DFT (r2SCAN) run on Na₃CmV₂O₈ (P2₁/c) finished: energy of formation = -2.7 eV/atom
DFT (r2SCAN) run on Al₃ZnPt₄Sr₂ (P-4m2) finished: energy of formation = -1.0 eV/atom
DFT (r2SCAN) run on SrCaPd2Sn4 (Amm2) finished: energy of formation = -0.7 eV/atom
DFT (r2SCAN) run on Pd₂NiRb₂S₄ (Fmmm) finished: energy of formation = -0.9 eV/atom
r2SCAN+rVV10 run on Ba6AsP2O (P21/c) finished: energy of formation = -1.4 eV/atom
DFT (r2SCAN) run on ordered V₂Ga₀.₅Al₀.₅N (P-6m2) finished: energy of formation = -0.9 eV/atom
r2SCAN+rVV10 run on C12H4N2S2 (P-1) finished: energy of formation = 0.3 eV/atom
DFT (r2SCAN) run on SnCo₂Y₂ (Cmmm) finished: energy of formation = -0.4 eV/atom
r2SCAN+rVV10 run on C₆H₄N₂Se (P2₁/c) finished: energy of formation = 0.2 eV/atom
r2SCAN+rVV10 run on Hf₂CrK₂Se₆ (C2/m) finished: energy of formation = -1.4 eV/atom
DFT (r2SCAN) run on Pd₁₃B₂ (P-1) finished: energy of formation = -0.2 eV/atom
DFT (r2SCAN) run on Cd₂TlRb₃F₉ (P-3m1) finished: energy of formation = -2.6 eV/atom